{"compound": "CuAu-ordered GaAlAs2", "space_group": "P-4m2", "system": "Ni on Ga's site, an ordered alloy", "method": "DFT (r2SCAN)", "Bader charge of the Ni atom (defect charge 0) [e]": 0.39, "Bader charge of the Ni atom (defect charge -1) [e]": 0.39, "Bader charge of the Ni atom (defect charge -2) [e]": 0.21}
{"compound": "α-quartz GeO2", "space_group": "P3121", "system": "interstitial Ni", "method": "DFT (r2SCAN)", "Bader charge of the Ni atom (defect charge +3) [e]": 1.48, "Bader charge of the Ni atom (defect charge +2) [e]": 1.32, "Bader charge of the Ni atom (defect charge +1) [e]": 0.80, "Bader charge of the Ni atom (defect charge 0) [e]": 0.42, "Bader charge of the Ni atom (defect charge -1) [e]": 0.51}